DFT results

Mg19GeSe6S14 (I4/m)
functional: evGW0 from r2SCAN
evGW0 direct band gap: 3.81 eV

CaHf7O15 (P1)
functional: DFT-r2SCAN
bulk modulus B_0: 185 GPa

Hf2ReIr (P4/mmm), (111) face
functional: DFT-r2SCAN
E_surf: 2.60 J/m^2

La2IrO6 (P212121)
functional: DFT-r2SCAN
density ρ: 7.06 g cm⁻³
decomposition energy (negative if stable): -42 meV/atom
crystal binding energy relative to isolated atoms: 6.04 eV atom⁻¹

thallium monosulfide (C2/c)
functional: r2SCAN+rVV10
modulus of rigidity: 12 GPa
elastic modulus (E): 30 GPa

(As4S6)(S8)3 (P1)
functional: r2SCAN+D4
density ρ: 2.22 g cm⁻³
decomposition energy (negative if stable): 33 meV/atom

LiCa2ICl4 (P-1)
functional: r2SCAN+rVV10
bulk modulus B_0: 16 GPa

CuAlSi2P4 (P-42m)
functional: DFT-r2SCAN
net spin moment: 0.00 Bohr magnetons per atom

CdBeTe2 (I-42d), H at an interstitial site (H_i)
functional: r2SCAN+rVV10
interstitial hydrogen binding energy: -1.78 eV
change in cell volume induced by one extra hydrogen atom: 14.3 Å³
net cell magnetic moment change ΔM for one added H atom: 1 μB

Sc2HfN (P3m1)
functional: DFT-r2SCAN
remark: the magnetic order is undecided
net spin moment: 0.11 Bohr magnetons per atom

Mg24Zn4CrV3O32 (I4/mmm)
functional: r2SCANh
remark: the magnetic order is undecided
maximum local magnetic moment: 3.14 μB
magnetic polarization J: 0.02 T
E(lowest non-FM order) − E(FM): -57 meV per magnetic atom

schafarzikite-type zinc antimonite
functional: DFT-r2SCAN
net spin moment: 0.00 Bohr magnetons per atom